{"compound": "YFe2Ga", "space_group": "Pmma", "method": "r2SCAN meta-GGA", "shear modulus [GPa]": 55, "Young's modulus [GPa]": 136}
{"compound": "ZrVFe", "space_group": "Amm2, #38", "method": "r2SCAN meta-GGA", "shear modulus [GPa]": 53, "Young's modulus [GPa]": 140}
{"compound": "Ta7Nb8PtC16", "space_group": "P-1, #2", "method": "r2SCAN meta-GGA", "shear modulus [GPa]": 191, "Young's modulus [GPa]": 475}
{"compound": "K2TlGdI6", "space_group": "P2_1/c, #14", "method": "r2SCAN meta-GGA", "shear modulus [GPa]": 4, "Young's modulus [GPa]": 12}
{"compound": "HgIn4Te2Se", "space_group": "P2/m, #10", "method": "r2SCAN+rVV10", "shear modulus [GPa]": 15, "Young's modulus [GPa]": 41}
{"compound": "Hf5Re4In", "space_group": "P4/mmm, #123", "method": "r2SCAN meta-GGA", "shear modulus [GPa]": 76, "Young's modulus [GPa]": 198}
{"compound": "MnSi31B16P16", "space_group": "C2, #5", "method": "r2SCAN meta-GGA", "shear modulus [GPa]": 95, "Young's modulus [GPa]": 227}
{"compound": "Mg2Ga4Ge", "space_group": "I4/mmm, #139", "method": "r2SCAN+rVV10", "shear modulus [GPa]": 24, "Young's modulus [GPa]": 64}
{"compound": "LiCu3Si", "space_group": "Cmcm", "method": "r2SCAN meta-GGA", "shear modulus [GPa]": 51, "Young's modulus [GPa]": 135}
{"compound": "RhHg7As16", "space_group": "P1", "method": "r2SCAN+rVV10", "shear modulus [GPa]": 12, "Young's modulus [GPa]": 33}
{"compound": "Mg8HgZn3Te12", "space_group": "P1", "method": "r2SCAN+rVV10", "shear modulus [GPa]": 15, "Young's modulus [GPa]": 41}
{"compound": "Zr2Ni3Si4", "space_group": "Cmce, #64", "method": "DFT (PBEsol)", "shear modulus [GPa]": 103, "Young's modulus [GPa]": 262}